Computed values

Calculations on the reaction [C6H13S]* + MoO2Cl2 → Cl* + [C6H13S]MoO2Cl at a full inhibitor layer of hexanethiol (bound by HexSH + OH* → C6H13S* + H2O; 4.5 per nm²) on a-Al2O3 (7.2 OH/nm²) (1.11 nm² cell) with rev-vdW-DF2//r2SCAN+rVV10 (remark: not checked against measurements; from a constrained structure, not a true saddle; one patch of a glass that a learned potential made; the slab has a lower form) yield a ΔE_TS (vs. separated reactants) of 0.01 eV and an activation barrier relative to the adsorbed state of 0.31 eV.

With optB88-vdW//r2SCAN+rVV10, we obtain for the reaction MoF6 → MoF6* (between the inhibitors) at a full inhibitor layer of butanal (bound by butanal → C4H7O* + ½ H2; 5.6 per nm²) on bare TiN(100) (1.78 nm² cell) (remark: not checked against measurements; the top may be a constrained point on the way into the layer) a ΔE_TS (vs. separated reactants) of -0.68 eV.

With rev-vdW-DF2//r2SCAN+rVV10, we obtain for the reaction [C5H7O2]* + MoO2Br2 → Br* + [C5H7O2]MoO2Br* at a full inhibitor layer of acetylacetone (enol) (bound by Hacac → C5H7O2* + ½ H2; 3.3 per nm²) on Mo (110), bare (1.54 nm² cell) (remark: not checked against measurements; from a constrained structure, not a true saddle; the true top may be higher) a ΔE_TS (vs. separated reactants) of 0.62 eV.

With r2SCAN+rVV10, we obtain for the reaction Hf(NMe2)4 → HfC8H24N4(H2)* (in which the surface's O-H bond parts, with what it took from the surface in brackets; Hf(NMe2)4 = tetrakis(dimethylamido)hafnium) at a full inhibitor layer of trimethoxy(propyl)silane (bound by Si(nPr)(OMe)3 + H* → SiC5H13O2* + CH4O; 2.0 per nm²), less one molecule per cell, on amorphous WO3 with 4.1 × 10¹⁴ OH/cm² (model of W native oxide) (1.46 nm² cell) (remark: not checked against measurements; from a constrained structure, not a true saddle; one patch of a glass that a learned potential made) a ΔE_TS (vs. separated reactants) of 2.49 eV and an activation barrier relative to the adsorbed state of 3.57 eV.

With r2SCAN+rVV10, we obtain for the reaction O-TaCl4* + H2O → O-TaCl3(OH)* + HCl (co-reactant's ligand exchange; following O-H* + TaCl5 → O-TaCl4* + HCl; the grafted Ta is bonded to one O and one OH of the surface) on a-InGaZnO4 with 6.9 OH/nm² (1.16 nm² cell) (remark: this method missed its lab check on barriers; a higher saddle may lie on the way; one patch of a glass that a learned potential made) a relative energy of the transition state (zero = separated reactants) of 0.09 eV and a reverse barrier height with respect to an intermediate of 0.46 eV.

With r2SCAN+rVV10, we obtain for the reaction MoCl5 → MoCl4* + Cl* at a full inhibitor layer of (dimethylamino)trimethylsilane (bound by SiMe3(NMe2) → SiC5H14N* + ½ H2; 1.9 per nm²) on Ru (0001), bare (1.57 nm² cell) (remark: not checked against measurements; the inhibitors move aside, over an unknown barrier) a ΔE_TS (vs. separated reactants) of -5.05 eV, an activation barrier relative to the adsorbed state of 0.10 eV, a shift of the transition-state energy by the inhibitor, inhibited less uninhibited surface, each at its best site of 0.77 eV and an energy of the adsorbed products relative to the separated reactants of -5.49 eV.

With r2SCAN+rVV10, we obtain for the reaction Hf(NMe2)4 → Hf(NMe2)3* + NMe2* (Hf(NMe2)4 = tetrakis(dimethylamido)hafnium) on OH-terminated a-MoO3 (4.1 OH/nm²) as a model for molybdenum native oxide (1.46 nm² cell) (remark: this method missed its lab check on barriers; from a constrained structure, not a true saddle; one patch of a glass that a learned potential made) a ΔE_TS (vs. separated reactants) of -1.26 eV.

With r2SCAN on r2SCAN+rVV10 geometries, we obtain for the reaction Hf-O + H2 → Hf-H + H-O of one molecule with one Hf-O bond in a-HfSiO4 (mean over 3 typical bonds) (remark: barely checked against measurements; a learned potential made the glass; probably about 0.2 eV too low, to judge by coupled cluster on molecules; the search is unsure in glasses with a metal; at some sites the attacked bond doesn't fully break) a transition state energy E_TS (referenced to the free gas and pristine glass) of 1.99 eV.

With ωB97M-V//r2SCAN+rVV10, we obtain for the reaction MoOF4 → MoOF3* + F* at a full inhibitor layer of acetic acid (bound by AcOH + OH* → C2H3O2* + H2O; 3.4 per nm²), less one molecule per cell, on a-SiO2 (4.1 OH/nm²) (1.45 nm² cell) (remark: not checked against measurements; one patch of a glass that a learned potential made; the slab has a lower form) a ΔE_TS (vs. separated reactants) of 0.43 eV, an activation barrier relative to the adsorbed state of 1.49 eV, a shift of the transition-state energy by the inhibitor, inhibited less uninhibited surface, each at its best site of 0.66 eV and an energy of the adsorbed products relative to the separated reactants of 0.17 eV.

Calculations on the reaction Hf(NMe2)4 → HfC8H24N4(H)* (in which the surface's O-H bond parts, with what it took from the surface in brackets; Hf(NMe2)4 = tetrakis(dimethylamido)hafnium) at a full inhibitor layer of bis(dimethylamino)dimethylsilane (bound by SiMe2(NMe2)2 + H* → SiC4H12N* + C2H7N; 1.7 per nm²) on a-HfO2 (6.7 OH/nm²) (1.19 nm² cell) with ωB97M-V//r2SCAN+rVV10 (remark: not checked against measurements; one patch of a glass that a learned potential made) yield a ΔE_TS (vs. separated reactants) of -0.38 eV, an activation barrier relative to the adsorbed state of 0.67 eV and a shift of the transition-state energy by the inhibitor, inhibited less uninhibited surface, each at its best site of 2.27 eV.

Calculations on the reaction Si-O + HBr → Si-Br + H-O of one molecule with one Si-O bond in organosilicate glass (SiCOH) with CH2 as a quarter of its bridges (modelled as Si32C16O48H32) (mean over 3 typical bonds) with r2SCAN on r2SCAN+rVV10 geometries (remark: barely checked against measurements; the glass is a bond-switching model; probably about 0.2 eV too low, to judge by coupled cluster on molecules; at some sites the attacked bond doesn't fully break) yield a transition state energy E_TS (referenced to the free gas and pristine glass) of 1.82 eV and an activation energy E_a from the lowest-energy pre-reaction state at the bond of 1.46 eV.

Calculations on the reaction Si-N + H2 → Si-H + H-N of one molecule with one Si-N bond in a-Si3N4 (at one 1.66 Å bond picked for a low transition state and for a low product, with the attacked Si bonded to 4 N, and the leaving N to 2 Si at an angle of 113° to the bond) with r2SCAN+rVV10 (remark: barely checked against measurements; a learned potential made the glass; probably about 0.2 eV too low, to judge by coupled cluster on molecules; the attacked bond doesn't fully break) yield a transition state energy E_TS (referenced to the free gas and pristine glass) of 1.78 eV and an activation energy E_a from the lowest-energy pre-reaction state at the bond of 0.16 eV.

With r2SCAN+rVV10, we obtain for the reaction Mo(PhEt)2 → C16H19Mo* + H* (by C-H scission; Mo(PhEt)2 = bis(ethylbenzene)molybdenum) at a full inhibitor layer of butanal (bound by butanal → C4H7O* + ½ H2; 4.0 per nm²), less one molecule per cell, on W (110), bare (1.48 nm² cell) (remark: not checked against measurements) a ΔE_TS (vs. separated reactants) of -0.33 eV, an activation barrier relative to the adsorbed state of 0.78 eV, a shift of the transition-state energy by the inhibitor, inhibited less uninhibited surface, each at its best site of 3.57 eV and an energy of the adsorbed products relative to the separated reactants of -1.39 eV.

With r2SCAN+rVV10, we obtain for the reaction Ta-O + H2 → Ta-H + H-O of one molecule with one Ta-O bond in amorphous Ta2O5 (at one 1.95 Å bond picked as typical, with the attacked Ta bonded to 6 O, and the leaving O to 2 Ta at an angle of 145° to the bond) (remark: barely checked against measurements; a learned potential made the glass; other bonds change too; probably about 0.2 eV too low, to judge by coupled cluster on molecules; the search is unsure in glasses with a metal; reducing the cations instead may be far more favourable; the attacked bond doesn't fully break; a higher saddle may lie on the way; the search may have missed a lower form) a transition state energy E_TS (referenced to the free gas and pristine glass) of 1.48 eV and an activation energy E_a from the lowest-energy pre-reaction state at the bond of 0.68 eV.

With rev-vdW-DF2 on r2SCAN+rVV10 geometries, we obtain for the reaction Si-O + HCl → Si-Cl + H-O of one molecule with one Si-O bond in organosilica glass (SiCOH) with Si:CH3 = 3:1 (model composition Si30C10O55H30) (mean over 3 typical bonds) (remark: barely checked against measurements; the glass is a bond-switching model; probably about 0.2 eV too low, to judge by coupled cluster on molecules; at some sites a higher saddle may lie on the way) a transition state energy E_TS (referenced to the free gas and pristine glass) of 1.42 eV and an activation energy E_a from the lowest-energy pre-reaction state at the bond of 1.46 eV.

With r2SCAN+rVV10, we obtain for the reaction [C5H7N2]* + Ru(tmm)(CO)3 → [C5H7N2]Ru(tmm)(CO)2* + CO (Ru(tmm)(CO)3 = tricarbonyl(trimethylenemethane)ruthenium) at a full inhibitor layer of 1,3-dimethylimidazol-2-ylidene (bound by IMe → C5H7N2* + ½ H2; 3.4 per nm²) on Cu (111), bare (1.48 nm² cell) (remark: not checked against measurements; from a constrained structure, not a true saddle) a ΔE_TS (vs. separated reactants) of 3.59 eV and an activation barrier relative to the adsorbed state of 4.07 eV.

Calculations on the reaction Ru(dmpd)2 → Ru(dmpd)* + dmpd* (with further changes of bonds; Ru(dmpd)2 = bis(2,4-dimethylpentadienyl)ruthenium) on bare TiSi2 (C54) (001) (1.57 nm² cell) with r2SCAN+rVV10 (remark: this method missed its lab check on barriers; a higher saddle may lie on the way; other bonds change too; the saddle may be that of another motion; the slab has a lower form) yield a ΔE_TS (vs. separated reactants) of -1.89 eV.

With rev-vdW-DF2 on r2SCAN+rVV10 geometries, we obtain for the reaction Si-H + HF → Si-F + H2 of one molecule with one Si-H bond in a-SiC:H (42 at.% H, Si40C44H60) (lowest found in a search over such bonds) (remark: barely checked against measurements; the glass is a bond-switching model; probably about 0.2 eV too low, to judge by coupled cluster on molecules) a transition state energy E_TS (referenced to the free gas and pristine glass) of 0.77 eV.

With r2SCAN+rVV10, we obtain for the reaction Si-O + HF → Si-F + H-O of one molecule with one Si-O bond in a-Si4O5N2 (lowest found in a search over such bonds) (remark: barely checked against measurements; a learned potential made the glass; probably about 0.2 eV too low, to judge by coupled cluster on molecules) a transition state energy E_TS (referenced to the free gas and pristine glass) of 0.10 eV.

With PBE0-D3(BJ) on r2SCAN+rVV10 geometries, we obtain for the reaction Si-CH3 + HF → Si-F + CH4 of one molecule with one Si-CH3 bond in Si36N22C28H54 model of a-SiCN:H at 39 at% H (lowest found in a search over such bonds) (remark: barely checked against measurements; the glass is a bond-switching model; probably about 0.2 eV too low, to judge by coupled cluster on molecules) a transition state energy E_TS (referenced to the free gas and pristine glass) of 1.18 eV.

With rev-vdW-DF2//r2SCAN+rVV10, we obtain for the reaction O-[C3H9Si]* + Ti(NMe2)4 → O-Ti(NMe2)3* + [C3H9Si]NMe2 (Ti(NMe2)4 = tetrakis(dimethylamido)titanium) at a full inhibitor layer of (dimethylamino)trimethylsilane (bound by SiMe3(NMe2) + H* → SiC3H9* + C2H7N; 3.4 per nm²), less one molecule per cell, on a-TiO2 (4.1 OH/nm²) (1.46 nm² cell) (remark: not checked against measurements; one patch of a glass that a learned potential made) a ΔE_TS (vs. separated reactants) of 1.54 eV, an activation barrier relative to the adsorbed state of 2.26 eV, an energy of the adsorbed products relative to the separated reactants of -0.50 eV and a reaction energy from the separated reactants to the separated products of -0.33 eV.

With rev-vdW-DF2//r2SCAN+rVV10, we obtain for the reaction HfCl4 → HfCl3* + Cl* at a full inhibitor layer of acetic acid (bound by AcOH + OH* → C2H3O2* + H2O; 5.7 per nm²) on OH-terminated wz-CoO(0001), 5.7 bridge-bonded OH per nm², a model for cobalt's native oxide (1.40 nm² cell) (remark: not checked against measurements; an unconfirmed saddle; this method nearly closes the oxide's gap) a ΔE_TS (vs. separated reactants) of 1.18 eV, an activation barrier relative to the adsorbed state of 1.46 eV and a shift of the transition-state energy by the inhibitor, inhibited less uninhibited surface, each at its best site of 3.52 eV.

Calculations on the reaction Mg-O + H2O → Mg-OH + H-O of one molecule with one Mg-O bond in a-MgSiO3 (at one 1.97 Å bond picked for a low transition state and for a low product, with the attacked Mg bonded to 4 O, and the leaving O to 1 Si and 2 Mg at angles of 91° and 141° to the bond) with PBE0-D3(BJ) on r2SCAN+rVV10 geometries (remark: barely checked against measurements; a learned potential made the glass; other bonds change too; probably about 0.2 eV too low, to judge by coupled cluster on molecules; the search is unsure in glasses with a metal; the attacked bond doesn't fully break; a higher saddle may lie on the way) yield a transition state energy E_TS (referenced to the free gas and pristine glass) of -0.72 eV and an activation energy E_a from the lowest-energy pre-reaction state at the bond of 0.78 eV.

With rev-vdW-DF2//r2SCAN+rVV10, we obtain for the reaction [C2H3O2]* + MoCl5 → Cl* + [C2H3O2]MoCl4* at a full inhibitor layer of acetic acid (bound by AcOH → C2H3O2* + ½ H2; 7.2 per nm²) on Pt (111), bare (1.67 nm² cell) (remark: not checked against measurements; an unconfirmed saddle) a ΔE_TS (vs. separated reactants) of 1.62 eV.

Calculations on the reaction O-H* + MoO2Cl2 → O-MoO2Cl* + HCl at a full inhibitor layer of butanal (bound by butanal + H* → C4H9O*; 3.0 per nm²), less one molecule per cell, on hydroxylated monoclinic ZrO2(-111), with 4.5 bridging OH per nm² (1.33 nm² cell) with optB88-vdW//r2SCAN+rVV10 (remark: not checked against measurements; from a constrained structure, not a true saddle; the products lie above the transition state) yield a ΔE_TS (vs. separated reactants) of -1.29 eV and a shift of the transition-state energy by the inhibitor, inhibited less uninhibited surface, each at its best site of 0.57 eV.

Calculations on the etch step (*Si)3SiH + I(g) → (*Si)3Si• + HI(g) (I• taking H) on H-terminated Si(111) (one H per surface Si atom) (1.15 nm² cell) with rev-vdW-DF2//r2SCAN+rVV10 (remark: r2SCAN+rVV10 missed its lab check on barriers; semilocal DFT tends to lower or remove radicals' barriers; the saddle may be that of another motion; without the halogen atom's spin-orbit coupling) yield a transition state energy E_TS referenced to the free reactants of -0.16 eV.

Calculations on the reaction Hf(NMe2)4 → Hf(NMe2)3* + NMe2* (Hf(NMe2)4 = tetrakis(dimethylamido)hafnium) at a full inhibitor layer of 3-hexyne (bound by hexyne → C6H9* + ½ H2; 3.4 per nm²) on Co (0001), bare (1.47 nm² cell) with rev-vdW-DF2//r2SCAN+rVV10 (remark: not checked against measurements; from a constrained structure, not a true saddle) yield a ΔE_TS (vs. separated reactants) of 2.95 eV and an activation barrier relative to the adsorbed state of 3.61 eV.